DFT results

With DFT-HSE06, we obtain for ordered Cu2CdSi0.5Ge0.5Se2Te2 in P1, #1 a Cu2CdSiSe2Te2–Cu2CdGeSe2Te2 mixing energy (C2 endmembers as reference) of 0.712 meV atom⁻¹.